Computed values

HSE06 gives an O vacancy with added H near the interface of SiO2 on the polar faces of 4H-SiC (0.7 Å into a-SiO2 from interface 2 (a-SiO2 on C-face (000-1) 4H-SiC)) (remark: one site in one model; not checked against measurements) a defect passivation energy (products minus reactants) for a molecular H2 reservoir, with EF midway between the VBM and CBM of 4H-SiC of 0.00 eV.
B3LYP-D4/C-PCM predicts that the first transition state in the aqueous cleavage of the Si-O bond of SiF3-OTi(OH)3 (a cluster model of a silicate of Ti) by F⁻ (3 further explicit waters, etchant at 1 mol/L, associative path; at this point: Si-F forms) has a distance between the central Si and the leaving O of 1.569 Å, a modulus of the imaginary frequency ωi of 82 cm-1, a r(Si–F, forming) of 2.487 Å and an angle of the bond being formed to the leaving-group bond of 82 degrees.